{"formula": "β-Si3N4", "sg": "P63/m", "case": "Re on Si's site, charge +2, spin 1/2, about Cs symmetry", "xc": "PBEsol on HSE06 geometries", "total spin-up minus spin-down population of the N atoms [electrons]": 0.33, "total spin-up minus spin-down population of the Re atoms [electrons]": 0.59, "total spin-up minus spin-down population of the Si atoms [electrons]": 0.08}